DFT results

HSE06 gives an interstitial sulfur atom (Sᵢ) in monoclinic zirconia (in the lowest form on its migration path) (remark: a rival form or path lies close; not checked against measurements) a charge-state +2 relaxation volume, Fermi level pinned to the valence band edge of 10.1 Å3 and a ΔV_rel (q = +2, EF = EC) of 9.0 Å3.